Mg at the coincidence interface of Ru(0001) with β-Si$_{3}$N$_{4}$(0001), optimal segregation site, A = 1.58 nm² per solute, coincidence lattice of 25:3 surface meshes, azimuthal rotation 30°, Si$_{3}$N$_{4}$ strained by 2.6% and 2.6% by r2SCAN (remark: an idealized interface, with no sites tried inside the Si3N4) → shortest Mg-N distance from the solute 2.21 Å, shortest Mg-Ru distance from the solute 2.80 Å, shortest Mg-Si distance from the solute 2.82 Å, Mg solute charge from Bader analysis 1.72 e, V$_{Vor}$(Mg solute) 14.3 Å^3